Simulation summary

Crystal	System	Functional	Remark	Result
an O vacancy with added S near the interface of amorphous Al2O3 on amorphous In3GaZn2O8	0.4 Å into the amorphous In3GaZn2O8 from interface 1	DFT-HSE06	one site in one model; the passivant doesn't stay bonded at the defect; its depth differs with its charge; this method missed its lab check	isotropic S-33 hyperfine coupling of the atom with the most spin (charge state +5) 32.3 MHz
near-interface Ga dangling bond (three N neighbours) with an extra S, Si3N4 on polar-face GaN	0.6 Å from the Si3N4/Ga-face GaN(0001) interface (interface 1), on the GaN side	DFT-HSE06	one site in one model; the passivant also bonds to other atoms; this method missed its lab check	isotropic S-33 hyperfine coupling of the atom with the most spin (charge state 0) 31.0 MHz